Simulation summary

Within MS-PBEl, neutral v(Li) (6-fold site) in Li2SiTeO6 (space group R3) (calculated in a cell of 70 atoms) is found to have a calculated maximum bandgap in the neighbourhood of the Fermi energy of 4.037 eV and a calculated energy of the lowest unoccupied state relative to the highest occupied state of 0.000 eV.